First-principles data

* hydroxylated monoclinic HfO2(-111), with 2.3 terminal OH, 2.3 bridging OH and 2.3 H2O per nm², N atom (in C8H25N4Sn; bonded to 2 C and Sn, and to Hf of the surface) of reacted Sn(NMe2)4 (turned into C8H25N4Sn (with H from the slab, on Hf and O)), coverage 0.76 per nm²: r²SCAN ΔSCF on r²SCAN+rVV10 geometries (remark: not checked against measurements; other products may be lower) shift in N 1s binding energy from that of N bonded to 2 C and Sn in tetrakis(dimethylamido)tin(IV) vapour -0.43 eV, ΔBE_initial(N 1s) vs. N bonded to 2 C and Sn in Sn(NMe2)4(g) 0.86 eV, screening contribution to the N 1s binding-energy shift relative to N bonded to 2 C and Sn in tetrakis(dimethylamido)tin vapour -1.29 eV
* pristine anatase TiO2(101), N atom (in C2H6N; bonded to 2 C, and to Ti of the surface) of the adsorbed product of the step Ta(NMe2)5 → Ta(NMe2)4* + NMe2*, surface coverage 0.86 nm⁻²: r²SCAN ΔSCF on r²SCAN+rVV10 geometries (remark: not checked against measurements; the product may have lower forms) N 1s BE shift, ref. N bonded to 2 C and Ta in gaseous Ta(NMe2)5, averaged over 5 such atoms 0.09 eV, ground-state (initial-state) contribution to the N 1s binding-energy shift relative to N bonded to 2 C and Ta in gaseous Ta(NMe2)5, averaged over 5 such atoms 1.53 eV, core-hole screening contribution to the nitrogen 1s shift relative to N bonded to 2 C and Ta in gaseous Ta(NMe2)5, mean of 5 such atoms -1.44 eV
* hydroxyl-terminated hexagonal La2O3(0001) with a surface OH density of 10.0 nm⁻², N atom (in C4H13N2OZr; bonded to 2 C and Zr; accepting an H bond from O; one of 2 alike) of the adsorbed product of the step O-Zr(NMe2)3* + H2O → O-Zr(NMe2)2(OH)* + HNMe2 (earlier: Zr(NMe2)4 binds at O-H and loses NMe2 as HNMe2), surface coverage 0.83 nm⁻²: r²SCAN ΔSCF on r²SCAN+rVV10 geometries (remark: not checked against measurements; one of several forms of this termination; the surface is metastable, as it has a lower form; the product may have lower forms; a little less sure, as it converged slowly) N 1s core-electron binding energy shift (ΔCEBE) from N attached to 2 C and one Zr in gaseous Zr(N(CH3)2)4 -1.97 eV, final-state (screening) part of the N 1s shift relative to N bonded to 2 C and Zr in gaseous Zr(NMe2)4 -0.78 eV
* Ga1 N1, fluorine–scandium defect pair (F_N–Sc_Ga), charge 0, atom: N with 3 Ga at 1.91 to 1.95 Å and 1 Sc at 2.09 Å, 2.1 Å from the defect: HSE06 ΔSCF on r²SCAN geometries (remark: such values missed their lab check) N 1s core-level shift relative to the perfect crystal -0.46 eV
* Mo(110), with half a layer of O in threefold hollows (2×1), N atom (in C2H6N; bonded to 2 C, and to 2 Mo of the surface) of reacted Ta(NMe2)5 (split into C8H24N4Ta (on Mo and O) and C2H6N (on Mo)), coverage 0.89 per nm²: r²SCAN ΔSCF on r²SCAN+rVV10 geometries (remark: not checked against measurements; other products may be lower) core-level N 1s binding-energy shift (relative to N bonded to 2 C and Ta in gaseous Ta(NMe2)5, a mean over 5 such atoms, after adding the adsorbate-free surface's work function) 0.55 eV, initial-state part of the N 1s shift (relative to N bonded to 2 C and Ta in gaseous Ta(NMe2)5, a mean over 5 such atoms, after adding the adsorbate-free surface's work function) 2.72 eV, final-state (screening) part of the N 1s shift (relative to N bonded to 2 C and Ta in gaseous Ta(NMe2)5, a mean over 5 such atoms, after adding the adsorbate-free surface's work function) -2.17 eV
* bare NiSi (010) substrate (Pnma axes, b < a, c), N atom (bonded to 2 C and Ta) of intact adsorbed Ta(NtBu)(NEt2)3, surface coverage 0.44 nm⁻²: r²SCAN ΔSCF on r²SCAN+rVV10 geometries (remark: not checked against measurements; the thin slab distorts; the surface is metastable, as it has a lower form) core-level N 1s binding-energy shift (relative to N bonded to 2 C and Ta in gaseous Ta(NtBu)(NEt2)3, after adding the adsorbate-free surface's work function) 0.49 eV, initial-state part of the N 1s shift (relative to N bonded to 2 C and Ta in gaseous Ta(NtBu)(NEt2)3, after adding the adsorbate-free surface's work function) 1.99 eV, final-state (screening) part of the N 1s shift (relative to N bonded to 2 C and Ta in gaseous Ta(NtBu)(NEt2)3, after adding the adsorbate-free surface's work function) -1.50 eV
* Si(001) with an overlayer of Si3N4, N atom (bonded to 1 H at 1.02 Å and 2 Si at 1.77 to 1.79 Å; bonded to the added H; 0.4 Å into the Si from the interface) at interstitial H (charge +1; 0.4 Å into the amorphous Si3N4 from the interface) in a stack: HSE06 ΔSCF (remark: atoms' shifts narrowly missed their lab check; one small model of the interface; a bond of the stack has broken; includes this model's interface dipole) N 1s binding energy shift relative to the average inside the defect-free amorphous Si3N4 0.75 eV
* hexagonal BN, aluminum–nitrogen defect pair (Al_B–N_B), at the measured lattice, charge 0, atom: N with 2 B at 1.40 to 1.41 Å and 1 Al at 1.75 Å, 1.7 Å from the defect: HSE06 ΔSCF on r²SCAN geometries (remark: such values missed their lab check) N 1s core-level shift relative to the perfect crystal -1.30 eV
* a-HfO2 between two TiN(001) contacts (5.2 extra O/nm²), N atom (bonded to 5 Ti at 2.06 to 2.10 Å; 3.0 Å from the defect's centre; 4.3 Å into the electrode from the electrode's other outer plane) at an N vacancy (4.3 Å into the electrode from the electrode's outer plane) in a stack: r²SCAN ΔSCF (remark: atoms' shifts narrowly missed their lab check; one small model of the interface; the stack has a lower, rebuilt form; includes a wider rearrangement of the stack) N 1s core-level shift relative to the same atom in the defect-free structure -0.67 eV
* clean Pt(111), N atom (in H3NSi3; bonded to 3 Si, and to Pt of the surface) of reacted trisilylamine (split into H3NSi3 (on Pt) and 6 × H (on Pt)), surface coverage 0.94 nm⁻²: PBEsol ΔSCF on r²SCAN+rVV10 geometries (remark: not checked against measurements; other products may be lower) EB(N 1s) + Φ(adsorbate-free surface) − EB(N 1s of N bonded to 3 Si in gas-phase SiH3(NSi2H6)) -0.96 eV
* (-111)-oriented monoclinic ZrO2 after surface hydroxylation (4.5 × 10¹⁴ OH/cm² in bridging sites), N atom (in C6H16HfN2; bonded to 2 C and Hf, and to Zr of the surface) of the adsorbed product of the step O-H* + O-Hf(NEtMe)3* → (O)2Hf(NEtMe)2* + HNEtMe (earlier: Hf(NEtMe)4 binds at O-H and loses NEtMe as HNEtMe), surface coverage 0.75 nm⁻²: r²SCAN ΔSCF on r²SCAN+rVV10 geometries (remark: not checked against measurements; the product may have lower forms) N 1s core-level shift relative to N bonded to 2 C and one Hf in gas-phase Hf(NEtMe)4 -0.31 eV, N 1s BE shift due to initial-state effects, relative to N coordinated by 2 C and Hf in gas-phase TEMAH 0.73 eV, N 1s final-state shift vs. N bonded to 2 C and Hf in TEMAHf vapor -1.04 eV
* AlN(10-10), with one NH2 on each top Al and one H on each top N, N atom (bonded to 2 C and Hf) of intact adsorbed Hf(NMe2)4, coverage 1.08 per nm²: PBEsol ΔSCF on r²SCAN+rVV10 geometries (remark: not checked against measurements) N 1s CLS vs. the N site with one Hf and 2 C as bonded neighbours in gas-phase TDMAHf -1.75 eV